{"formula": "amorphous InGaZnO4 (cooled at 3 K/ps)", "case": "Zn atom (bonded to 4 O; 3.64 Å from the defect) at interstitial H (charge -1; as a hydroxyl; nearest metals Ga at 2.4 Å, Ga at 2.4 Å, Zn at 2.5 Å, In at 3.1 Å and In at 3.2 Å)", "xc": "r²SCAN", "remark": "not checked against measurements; a learned potential made the glass; metals trap two of the electrons, and in HSE06 such forms are almost never as stable as charge +1; includes a lasting rearrangement of the glass; without the cell's charged background, about 0.2 eV higher per unit of positive charge; with the core hole its sign may differ", "Zn 1s BE shift (initial state only) vs. mean Zn BE of the defect-free film [eV]": 0.07, "change in the atom's initial-state Zn 1s binding energy on introducing the defect [eV]": 0.10}